surface reaction CH₃CH(ads) + O(ads) → CH₃C(ads) + OH(ads) on Ru(0001) by harmonic transition-state theory on r2SCAN+rVV10//rev-vdW-DF2 (remark: the same calculation in rev-vdW-DF2 missed its lab check on barriers) → base-10 logarithm of the per-site forward rate constant in s⁻¹ at 200 °C and unit coverages -4.8, base-10 logarithm of the per-site forward rate constant in s⁻¹ at 300 °C and unit coverages -1.5, base-10 logarithm of the per-site forward rate constant in s⁻¹ at 400 °C and unit coverages 0.7, log10 of the site-normalized backward rate constant in s⁻¹ at unit coverages, 300 °C -2.0
the gas-phase dissociative ionization e⁻ + IrS2 → IrS⁺ + S + 2 e⁻ by ωB97M-V//ωB97X-D3(BJ) (remark: not checked against measurements; spin-contaminated) → thermochemical onset at 0 K 12.60 eV
AlRh (space group Pm-3m), randomly placed Al atoms on Rh sites, defect-to-lattice-site ratio 6.1:100, corresponding to 12% of the rhodium positions by PBEsol → RMS atomic displacement from lattice sites 0.07 Å, largest principal strain against the perfect crystal at equal volume (in any cell, uncertain by up to 2 points) 0.4 %
hydroxylated anatase TiO₂(001) surface (4.7 terminal OH/nm²), C atom (in C6H15O3Ti; bonded to 3 H and C; one of 4 alike) of the adsorbed product of the step O-Ti(OiPr)3* + H2O → O-Ti(OH)(OiPr)2* + iPrOH (earlier: Ti(OiPr)4 binds at O-H and loses OiPr as iPrOH), θ = 0.78 nm⁻² by PBEsol ΔSCF on r2SCAN+rVV10 geometries (remark: not checked against measurements; the real surface's full reconstruction is left out; the product may have lower forms) → core-level C 1s binding-energy shift (relative to C bonded to 3 H and C in gaseous Ti(OiPr)4) -0.29 eV